DFT results

Formula & Space group & Case & Functional & Remark & Result \\
\hline
tetragonal Mg2HfO4 & I41/amd & v_O⁰ defect, pure-element reservoirs, 28-atom supercell & r2SCAN & doubtful: two programs disagree under PBEsol & E_f 7.19 eV \\
monoclinic Hg2Zn3Se2Te3 & Cm & - & HISS+SOC & - & calculated largest E_g near the Fermi energy 0.838 eV; calculated occupied-unoccupied gap 0.838 eV \\
TaNb8 & - & (100) thin film, approximately 10 Å thick, with Hf on the outermost Nb sites & PBEsol & - & N(E) within ~0.2 eV of E_F 1.235 states/eV per atom \\
tetragonal Sc2HfIr9 & P4/mmm & O_i⁰ defect, 24-atom host supercell & r2SCAN & - & N(E) within ~0.4 eV of E_F 0.717 states/eV per atom \\